First-principles data

DFT-r2SCAN run on CrTeMoO9 (Amm2) finished: computed minimum direct energy gap = 0.473 eV